First-principles data

gaseous IrHCpI by ωB97X-D3(BJ) => dipole moment 5.60 D
gaseous MoO(CH3O)3Cl by ωB97X-D3(BJ) => dipole moment 4.03 D
gaseous AlC12H33OSi3, the monomer of Al2(C4H11OSi)2(CH2SiMe3)4 (C4H11OSi has SMILES C[Si](C)(C)C[O-], CH2SiMe3 has SMILES C[Si](C)(C)[CH2-]), from the P-1 crystal, 2 f.u. per primitive cell, hypothetical, assumed isostructural with the Ga analogue by rev-vdW-DF2 => dipole moment 1.06 D, lowest harmonic wavenumber 26 cm-1
gaseous AlH(CH3)Br by ωB97X-D3(BJ) => dipole moment 1.99 D
gaseous Nb(CH3)(CO)4 by ωB97X-D3(BJ) => dipole moment 3.15 D
gaseous Pt(CH3)2CpBr by ωB97X-D3(BJ) => dipole moment 5.18 D
gaseous Co(C9H21Si2)2 (C9H21Si2 has SMILES C[Si](C)(C)C=C[CH-][Si](C)(C)C), from the crystalline phase in P21/c with Z_prim = 4 by rev-vdW-DF2 => dipole moment 0.64 D, mean Co-C bond length 2.035 Å
gaseous SiH(CH2CH3)3 by ωB97X-D3(BJ) => dipole moment 0.62 D
gaseous Sn(CH3NCH2)(N(CH3)2)3 by ωB97X-D3(BJ) => dipole moment 1.16 D